| Compound | Space group | Method | B<sub>0</sub> [GPa] |
|---|---|---|---|
| Zr7Mo | P4/mmm | SevenNet-0 (machine-learned potential) | 88 |
| C<sub>6</sub>H<sub>5</sub>ClN<sub>2</sub> | P-1 | rVV10 | 15 |
| Ti4CrAlN2 | P-6m2 | MACE-MPA-0 (machine-learned potential) | 154 |
| TlPrCdSe<sub>3</sub> | Cmcm | MACE-MPA-0 (machine-learned potential) | 21 |
| Ni<sub>3</sub>PdPt<sub>4</sub>Ga<sub>4</sub> | Cm | SevenNet-l3i5 (machine-learned potential) | 157 |
| Nb<sub>5</sub>MoSn<sub>2</sub> | P-4m2 | PET-OMat-S (machine-learned potential) | 159 |
| SrAlBi<sub>2</sub> | P4/mmm | PBEsol | 45 |
| K<sub>2</sub>NaBi | P6<sub>3</sub>/mmc | PET-MAD-S 1.6 (machine-learned potential) | 12 |
| Be<sub>3</sub>Cd<sub>3</sub>SeTe<sub>5</sub> | P3m1 | PBEsol | 49 |
| CoCu<sub>8</sub> | I4/mmm | EAM (force field) | 134 |
| Ti<sub>3</sub>Pt<sub>12</sub>Cu | P4/mmm | SevenNet-0 (machine-learned potential) | 227 |
| CdPb4Te5 | I4/mmm | MACE-MPA-0 (machine-learned potential) | 38 |